Simulation summary

MgHf₃C₂ (P6₃/mmc, hexagonal) by r²SCAN → shear modulus 78 GPa, Young's modulus 193 GPa
MgIn2(P2S6)2 (P2) by r2SCAN+rVV10 → shear modulus 17 GPa, Young's modulus 43 GPa
Sr₉C₂₈O₆ (P312, trigonal) by r2SCAN+rVV10 → shear modulus 65 GPa, Young's modulus 166 GPa
BaNiO2 (P3121) by r2SCAN+U → shear modulus 35 GPa, Young's modulus 92 GPa
La₂SnSb₂Te₃ (P4/nmm, tetragonal) by GGA-PBEsol → shear modulus 29 GPa, Young's modulus 74 GPa
RaCd30S31 (R-3) by r²SCAN → shear modulus 36 GPa, Young's modulus 93 GPa
Mg₂Cu₃Be (P6₃/mmc, hexagonal) by GGA-PBEsol → shear modulus 57 GPa, Young's modulus 144 GPa
Sn₇Nb₁₂O₄₄ (P-1, triclinic) by r²SCAN → shear modulus 72 GPa, Young's modulus 185 GPa
InNb₂O₅ (Pnma, orthorhombic) by r²SCAN → shear modulus 24 GPa, Young's modulus 61 GPa
YScSi (I4/mmm, tetragonal) by r²SCAN → shear modulus 56 GPa, Young's modulus 135 GPa
MgPt3In5Te (Fmm2) by GGA-PBEsol → shear modulus 37 GPa, Young's modulus 99 GPa
Fe₃Au₂ (I4/mmm, tetragonal) by r²SCAN → shear modulus 44 GPa, Young's modulus 121 GPa